Simulation summary

| Compound | Space group | System | Functional | Remark | Result |
|---|---|---|---|---|---|
| Ga2Sc2AlN5 | #160 | P = 9 GPa | DD-r2SCANH | - | calculated smallest direct gap 2.671 eV |
| Na2PdS2 | Cmc21 | - | HSE | - | calculated smallest direct gap 2.606 eV; hole mass (harmonic mean over directions) 1.302 m_e |
| Hf2GaC | #160 | - | r²SCAN | - | lowest optical phonon at the zone centre (negative if imaginary) 101.0 cm⁻¹ |
| BaSrZnAl | R3m | - | GGA-PBEsol | - | formation energy -0.15 eV/atom |
| Ti3NbV2Bi2 | I4mm | - | GGA-PBEsol | - | formation energy -0.02 eV/atom |
| BaSr2Pb3SeS5 | #8 | - | PET-MAD-S 1.6 (machine-learned potential) | - | bulk modulus 49 GPa |
| CdZn4O5 | I4/mmm | - | MACE-MPA-0 (machine-learned potential) | - | bulk modulus 156 GPa |
| V2Cu3Ir3 | #187 | - | HSE | - | density of states within about 0.2 eV of the Fermi level 0.399 states/eV per atom |
| GaAlP2 | #8 | - | r²SCAN | without LO-TO splitting | highest zone-center phonon 440 cm-1 |
| In4BiSb3 | #215 | - | PET-OMAD-S (machine-learned potential) | - | volume 35.3 Å³/atom |
| Ta5Pt | #65 | - | PET-OMat-S (machine-learned potential) | - | bulk modulus 204 GPa |
| CaY2Pt3 | #123 | using the CaSc2Pt3 cell parameters | r²SCAN | - | resistivity from phonons at 300 K (in the basal plane) 6.512 μΩ cm; resistivity from phonons at 300 K (along c) 6.437 μΩ cm; electron-phonon coupling constant λ 0.229; electrons' mean free path at 300 K 16.01 nm |